DFT results

PET-OMat-S (machine-learned potential) gives Sr2CaGeTe4 in P2/m, no. 10 a volume of 34 Å³ per atom.
GGA-PBEsol predicts that the point defect Mg_Zn in SrPtZn in P63/mmc, no. 194 (site fraction 1/8) has a substitution energy of 0.2 eV.
LDA predicts that the neutral point defect V_Tl in Tl2WCl4Br2 in C2/m, no. 12 (36 atoms per supercell, pure elements as reference) (remark: doubtful: it includes the strain energy of another functional's geometry) has a formation energy of 0.9 eV.
GGA-PBEsol gives a neutral Ag vacancy (14-fold site) in Sc4ZrAg3 in P4/mmm (32-atom cell) a density of states within about 0.4 eV of the Fermi level of 1.132 states/eV per atom.
HSE gives the neutral point defect S_Se in Ba2TaS2Se2 in I4/mmm, no. 139 (35-site supercell) a density of states within about 0.4 eV of the Fermi level of 0.336 states/eV per atom.
GGA-PBEsol gives Cl substituting for Se (next to 4 Zn) in CdZn3Se2Te2 in Pmm2 (1 in 8) a substitution energy of 1.0 eV.
HISS gives the point defect Cl_Se in a sheet of Mg2SeI2 (site fraction 1/9) a calculated widest gap near the Fermi level of 3.818 eV and a largest spin moment on one atom of 0.035 μB.
r²SCAN gives AgZn4 (101) in I4/mmm, no. 139 (8.2 Å thick layer) a mean distance to the nearest neighbour of 2.614 Å, a distance between the film's outermost nuclei of 8.290 Å and a shortest distance between two atoms of 2.563 Å.